Calculated properties

When Y on Al's site next to interstitial H in wurtzite AlN in P63mc (charge 0, spin 1/2, about Cs symmetry, nucleus: Al with 4 N at 1.88 to 1.89 Å, 3.9 Å from the atom with the most spin, mean of 2 alike) is calculated with HSE06 (remark: this charge is never the stable one; the isotropic part lacks core polarization), the isotropic ²⁷Al HFCC is 29.3 MHz and the ²⁷Al dipolar hyperfine coupling b (A∥ = a_iso + 2b) is 3.38 MHz.